Calculated properties

Crystal  Symmetry  System  Theory  Calculated bandgap energy [eV]  expt.
hexagonal Ca3As2P  P-62m  ε = +1.5% along [0001], all other strain components zero  DFT-PBEsol  0.00  -
ZnHfN2  P3m1  -  GW (G₀W₀@r²SCAN)  3.28  -
orthorhombic perovskite LaGaO3  -  shear strain of +1.5% between the [001] and [010] directions  r²SCAN+D4  4.46  unstrained LaGaO3 (orthorhombic perovskite, Pnma): band gap = 4.4 eV
tetragonal Nb2MoCo  P4/mmm  under uniaxial strain of +2.4% in the [001] direction  TASK  0.00  -
rhombohedral ordered Mg0.75Cd0.25Se  R-3m  constrained to the Mg3ZnSe4 lattice  HSEsol  1.89  -
rhombohedral Cd2Pb2ZnSe5  R3m  -  Hartree-Fock  5.82  -
rhombohedral Ta2B  R3m  constrained to the Zr2B lattice  hybrid DFT (HSE06)  0.00  unstrained Ta2B (C16 (Al2Cu type), I4/mcm): band gap = 0 eV (a metal, no gap)
tetragonal RbBrF  I4/mmm  -  DFT-PBEsol  2.25  -
orthorhombic TaB  Cmcm  under uniaxial strain of +0.75% in the [001] direction  PBEsol+SOC  0.00  unstrained TaB (Cmcm): band gap = 0 eV (a metal, no gap)
hexagonal Zr3Ti3Ge2As  P-62m  -  r²SCAN+D3(BJ)  0.00  -
Y2Se3  P21/m  -  hybrid DFT (HSE06)  2.10  -
tetragonal Hg2SnPbAs4  I-42m  -  HSE12s  0.00  -